DFT results

Q: What does r2SCAN meta-GGA give for substitutional oxygen on the phosphorus site paired with substitutional nitrogen on the phosphorus site (O(P)–N(P)) in 3C-gallium monophosphide (q = +1, point group Cs)?
A: The minimum N-Ga bond distance at the defect in the 64-site cell with one k-point is 1.960 Å, the average distance between the defect O and its 3 neighbouring Ga atoms in a supercell of 64 lattice sites sampled at a single k-point is 2.016 Å and the total spin magnetic moment is 0 μB.